Q: What does PET-OMat-S (machine-learned potential) give for CoPdNi4 (C2/m, No. 12)?
A: The wavenumber of the lowest-lying optical phonon at the Brillouin zone centre (negative if imaginary) is 115.9 cm⁻¹.

Q: What does r²SCAN give for Ag7Ga2 (P-3m1, No. 164)?
A: The formation enthalpy is 0.0 eV atom⁻¹.